crystal	symmetry	case	measured	method	remark	result
HfTaB₄	Immm	-	-	PET-OMat-S (machine-learned potential)	-	ΔE_f -0.9 eV atom⁻¹
LuAl₃N₄	P3m1	Cd_Al (site 3 of 3), 8.33% Cd doping	-	DFT-PBEsol	-	a 3.266 Å; lattice parameter c 10.51 Å; average distance from the impurity site to the 4 nearest atoms 2.194 Å; atomic volume change ΔΩ/Ω_0 2.567 %
NaLiVBiO₆	R3	-	-	AM05	-	alloy formation enthalpy from the R3 parent compounds Li₂VBiO₆ and Na₂VBiO₆ -0.112 meV atom⁻¹
Sc₃InN	P4/mmm	O_N, biaxial ε_∥ = -0.5% on (001), 25% O	-	MS2	-	DOS near E_F (about ±0.4 eV) 0.505 states/eV per atom
SnSiTe	-	Ge substituting for Si in a sheet, 5.56% Ge	-	DFT-PBEsol	doubtful	DOS near E_F (about ±0.4 eV) 0.392 states/eV per atom
WNb₃	Pmmm	biaxially strained by -0.8% in the (100) plane ({110} in cubic notation)	-	DFT (r2SCAN)	-	DOS near E_F (about ±0.4 eV) 0.974 states/eV per atom
MgHgZnTe₃	P3m1	(112̄0)-oriented surface, thickness t = 6.7 Å	-	HSE06@PBE	-	E_vac − E_VBM 5.7 eV
PdIn₂	I4/mmm	(010)-oriented surface, thickness t = 5.5 Å	-	optB88-vdW	doubtful	DOS near E_F (about ±0.2 eV) 0.397 states/eV per atom
Fe2PtPd	I4/mmm	-	-	PET-OMat-S (machine-learned potential)	-	c44 169.9 GPa; ν (Hill average) -0.094; longitudinal sound speed in the polycrystalline material 4.207 km/s; aggregate shear-wave velocity V_S 3.100 km/s; elastic Debye temperature θ_D 422.2 K
Zn	-	(0001) surface slab, about 7 Å thick, with aluminum in place of the outermost zinc	-	WC	-	calculated bandgap 0.0 eV
BiSbSeTe2	R3m	sheet, 3 layers	-	HSE06@PBE	doubtful	E_vac − E_VBM 5.0 eV
chalcopyrite ZnGeP₂	-	-	hole mass 0.5 m_e (chalcopyrite)	DFT-PBE	-	hole conductivity effective mass (directional harmonic mean) 0.177 m₀
zinc-blende SiGe	-	(110)-oriented surface, 15.8 Å thick hydrogen-passivated film	-	DFT (r2SCAN)	-	electron affinity χ 3.5 eV
half-Heusler LuNiSb	F-43m	(110) surface, 4.4 Å film	-	DFT-PBE	-	calculated direct gap E_g,dir 0.165 eV
wurtzite BP	P63mc	(10-10) surface, 5.5 Å film	-	AM05	-	E_vac − E_VBM 5.3 eV
InGaO₃	R3̄	N_O, 1 of 24 replaced	undoped InGaO3 (β-Ga2O3 type, C2/m): band gap 3.3 eV (approximate)	HSE06+D4	-	calculated largest spacing between adjacent energy levels near the Fermi level 2.362 eV; calculated energy separation between the highest filled and lowest empty states 2.362 eV; net spin magnetization integrated over the cell 1 Bohr magnetons; largest local spin magnetic moment μ_spin 0.630 Bohr magnetons